{"formula": "trigonal Pt2Al3", "sg": "P-3m1, #164", "case": "[0001] axis strained uniaxially by +2.4%", "xc": "PBEsol", "lowest optical phonon frequency at Γ (imaginary shown as negative) [cm-1]": 107.9}
{"formula": "HgPb3Se2Te2", "sg": "Cmmm", "xc": "MACE-MPA-0 (machine-learned potential)", "lowest optical phonon frequency at Γ (imaginary shown as negative) [cm-1]": -35.39}